First-principles data

H/Ge(111) at a coverage of one H on every top-layer Ge atom, etch step (*Ge)SiH(OH)2 + H2O(g) → *GeH + SiH(OH)3(g) (H2O breaking the last Si-Ge back bond), simulation cell of 1.25 nm²; transition-state theory on HSE06-D3(BJ)//r2SCAN+rVV10 with a CCSD(T) cluster correction (remark: r2SCAN+rVV10 missed its lab check on barriers); base-10 logarithm of the reaction rate in s⁻¹ per unoccupied site, starting from the gaseous reactant at 1 Torr and 25 °C -13.2; base-10 logarithm of the reaction rate in s⁻¹ per unoccupied site, starting from the gaseous reactant at 1 Torr and 250 °C -6.6; base-10 logarithm of the reaction rate in s⁻¹ per unoccupied site, starting from the gaseous reactant at 1 Torr and 600 °C -3.0; decadic logarithm of the barrier-crossing rate constant in s⁻¹ from the adsorbed state at 25 °C -8.2; decadic logarithm of the barrier-crossing rate constant in s⁻¹ from the adsorbed state at 250 °C 0.5; decadic logarithm of the barrier-crossing rate constant in s⁻¹ from the adsorbed state at 600 °C 5.1